Simulation summary

compound & system & theory & remark & energy barrier measured from the adsorbed state [eV] & transition-state energy relative to the separated reactants [eV] & reverse activation energy from the adsorbed products [eV] & overall reaction barrier, maximum energy rise from any state to a subsequent state, including product desorption [eV] \\
\hline
alpha-cristobalite SiO2 (101) surface, single silanol coverage 4.9 /nm² & reaction O-H* + Ni(dmamp)2 → O-Ni(dmamp)* + Hdmamp (first ligand exchange; dmamp = 1-dimethylamino-2-methyl-2-propoxo), A = 1.63 nm² per surface cell & rev-vdW-DF2//r2SCAN+rVV10 & r2SCAN+rVV10 missed its lab check on barriers; a higher saddle may lie on the way; a lower path may exist; a spin crossing wasn't calculated & 1.14 & -0.50 & 0.07 & 2.03 \\